Computed values

formula & system & functional & remark & result \\
\hline
gas-phase reaction SeMe2 + H2O → SeMe(OH) + CH4 & - & ωB97M-V//PBE0-D3(BJ) & not checked against measurements; the barrier from the reactants' complex may be much higher & single-step enthalpy of the transition state relative to separated reactants at 298 K 349.0 kJ mol⁻¹; apparent Gibbs free energy barrier of the single step at 298 K and 1 bar, relative to infinitely separated reactants 391 kJ mol⁻¹; apparent Gibbs free energy barrier of the single step at 500 K and 1 bar, relative to infinitely separated reactants 419 kJ mol⁻¹; apparent Gibbs free energy barrier of the single step at 700 K and 1 bar, relative to infinitely separated reactants 446 kJ mol⁻¹ \\
gas-phase reaction BiCl3 + H2O → BiCl2(OH) + HCl & - & ωB97M(2)//PBE0-D3(BJ) & not checked against measurements; the saddle lies below the separated products; the barrier from the reactants' complex may be much higher & single-step enthalpy of the transition state relative to separated reactants at 298 K 35.7 kJ mol⁻¹ \\
gas-phase oxidative addition RhCp + CH3OH → RhH(CH3O)Cp & - & ωB97M-V//ωB97X-D3(BJ) & this method missed its lab check on activation energies & ΔH‡ (298 K, triplet path, vs. separated reactants) 49.9 kJ mol⁻¹ \\
reaction of MoOF$_4$ with HI to form MoOF$_3$I and HF in the gas phase & - & ωB97M-V//ωB97X-D3(BJ) & this method missed its lab check on activation energies; part of the path wasn't followed, so the barrier may be higher & Δ‡H at 298 K (singlet PES, referenced to separated reactants) 58.1 kJ mol⁻¹ \\
gas-phase reaction HfCp2Cl2 + cyclo[NHSiH2NHSiH2] → Hf(NHSiH2NHSiH2(cyclo[CHCHCHCHCH]))CpCl2 & second reactant: a molecular model of a silazane ring of two Si; surface modeled: silicon nitride & PBE0-D3(BJ)//ωB97X-D3(BJ) & not checked against measurements; a structure keeps a stray imaginary mode & Δ‡H at 298 K (singlet PES, referenced to separated reactants) 82.9 kJ mol⁻¹ \\
the gas-phase ligand exchange SiCl4 + SiH3N(CH3)2 → SiCl3N(CH3)2 + SiH3Cl & - & PW6B95-D3(BJ)//ωB97X-D3(BJ) & not checked against measurements; part of the path wasn't followed, so the barrier may be higher & Δ‡H at 298 K (singlet PES, referenced to separated reactants) 62.2 kJ mol⁻¹ \\
the gas-phase reaction Si(CH3)3(OCH3) + SiH(OSiH3)3 → SiH(CH3)3 + Si(OCH3)(OSiH3)3 & second reactant: a molecular model of a hydride; surface modeled: silica & ωB97M-V//ωB97X-D3(BJ) & not checked against measurements & Δ‡H at 298 K (singlet PES, referenced to separated reactants) 102.6 kJ mol⁻¹ \\
gas-phase reaction SiH3Br → SiH2 + HBr & - & PBE0-D3(BJ)//ωB97M-V & the same calculation in ωB97M-V missed its lab check on main-group barriers; the saddle lies below the separated products & enthalpy barrier at 298 K for one step 282.0 kJ mol⁻¹ \\
gas-phase reaction Si(CH3)2(N(CH3)2)2 + HOSiH2OSiH2OH → Si(CH3)2(N(CH3)2)(OSiH2OSiH2OH) + HN(CH3)2 & second reactant: a molecular model of a pair of neighbouring silanols; surface modeled: silica & PBE0-D3(BJ)//ωB97X-D3(BJ) & not checked against measurements; a proton relay through the neighboring OH wasn't searched, and can be far lower; part of the path wasn't followed, so the barrier may be higher & Δ‡H at 298 K (singlet PES, referenced to separated reactants) 21.3 kJ mol⁻¹ \\
gas-phase reaction AlH2(nPr) → AlH + C3H8 & - & r2SCAN-D4//PBE0-D3(BJ) & not checked against measurements & one-step enthalpic barrier at 298 K 215.8 kJ mol⁻¹ \\
the gas-phase reaction HfCp2Cl2 + cyclo[NHSiH2NHSiH2] → Hf(cyclo[NSiH2NHSiH2])Cp2Cl + HCl & second reactant: a molecular model of a silazane ring of two Si; surface modeled: silicon nitride & PBE0-D3(BJ)//ωB97X-D3(BJ) & not checked against measurements; the saddle lies below the separated products; a structure keeps a stray imaginary mode & Δ‡H at 298 K (singlet PES, referenced to separated reactants) 20.5 kJ mol⁻¹ \\
gas-phase reaction Al(N(CH3)2)2(Me-amd) → AlH(N(CH3)2)(Me-amd) + CH3NCH2 & Me-amd: N,N'-dimethylacetamidinate & ωB97M-V//PBE0-D3(BJ) & this method missed its lab check on main-group barriers & enthalpy barrier at 298 K for one step 211.2 kJ mol⁻¹ \\